NaHgTe [C2/m]
functional: PET-MAD-S 1.6 (machine-learned potential)
remark: doubtful: it relaxed to a cell whose proportions differ from the given one's by over 8%
G<sub>Hill</sub>: 4.64 GPa
Hill-averaged Young's modulus: 12.22 GPa
ν (Hill average): 0.316
isotropic aggregate V<sub>P</sub>: 1.732 km s⁻¹
transverse elastic wave velocity in the polycrystal: 0.898 km s⁻¹
θ<sub>D</sub> from the mean sound velocity: 92.58 K